When ScYO₃ (space group P3m1, No. 156) is calculated with SevenNet-0 (machine-learned potential), the volume is 12.7 Å³/atom.
We ran GGA-PBEsol on LiScO₂ (lithium scandate) (space group Pnma, No. 62) and found that its static permittivity is 11.3.
We ran GGA-PBEsol on a two-dimensional crystal of SbVSe₄ and found that its density of states within about 0.2 eV of the Fermi level is 0.509 states/eV per atom and its largest spin moment on one atom is 0.324 μB.
When monoclinic indium niobate (shear strain of +1.8% between the [001] and [010] directions) is calculated with GGA-PBE, the mean distance to the nearest neighbour is 1.967 Å, the shortest distance from O to its first shell of neighbours is 1.894 Å and the longest distance from O to its first shell of neighbours is 2.185 Å.
We ran SevenNet-0 (machine-learned potential) on Zn₂Hg₂SeTe₃ (space group Pm, No. 6) and found that its volume is 31.6 Å³/atom.
When AlBNSb (space group Pmm2, No. 25) is calculated with GGA-PBEsol, the energy of formation is -0.06 eV/atom.
When In₃P₂As (space group I-4m2, No. 119) is calculated with r²SCAN, the volume is 26.6 Å³/atom.
We ran r²SCAN on FeNiP₂Br₂ (space group Pm, No. 6) (at 9 GPa) and found that its density of states within about 0.2 eV of the Fermi level is 0.522 states/eV per atom.
We ran GGA-PBE on a sheet of NbWReS6 and found that its ionization energy is 5.74 eV.
When CdMnTe₂ (space group Pmn2₁, No. 31) is calculated with WC (remark: not the ground state), the net moment is 1.25 μB/atom.
We ran SevenNet-l3i5+D3(BJ) (machine-learned potential) on Y₆TaNbO₁₄ (space group C2/m, No. 12) and found that its shear modulus (Hill average) is 84.26 GPa, its Young's modulus (Hill average) is 216.2 GPa, its Poisson's ratio (Hill average) is 0.283, its longitudinal speed of sound in a polycrystal is 6.909 km/s, its transverse speed of sound in a polycrystal is 3.800 km/s and its elastic Debye temperature is 531.7 K.
We ran PBEsol+SOC on a sheet of HfSSe and found that its ionization energy is 5.61 eV.
We ran HSE03 on Al₅NP₂As₂ (space group R3m, No. 160) and found that its calculated smallest direct gap is 0.549 eV.
We ran SevenNet-l3i5+D3(BJ) (machine-learned potential) on ScAlO₃ (scandium aluminate) (space group R32, No. 155) and found that its elastic constant C44 is 97.23 GPa, its Poisson's ratio (Hill average) is 0.290, its longitudinal speed of sound in a polycrystal is 9.273 km/s, its transverse speed of sound in a polycrystal is 5.046 km/s and its elastic Debye temperature is 774.3 K. Measurements on ScAlO3 (Pnma) find a longitudinal speed of sound of 9.25 km/s (polycrystal, bulk density 4.15 g/cm3). Measurements on ScAlO3 (perovskite, Pnma) find a transverse speed of sound of 5.72 km/s (isotropic aggregate).
We ran GFN1-xTB (tight binding) on WMoS3Se (space group Cm) (+1.5% biaxial strain in the (100) plane, other dimensions held) (remark: doubtful: it relaxed to a cell whose proportions differ from the given one's by over 8%) and found that its hole mass (harmonic mean over directions) is 0.801 m_e, its energy relative to the unstrained cell is 5.019 meV/atom and its mean in-plane stress, positive in tension is 2.949 GPa.
We ran GGA-PBE on Zr₄MoN₅ (space group R-3m, No. 166) and found that its energy of formation is -1.62 eV/atom.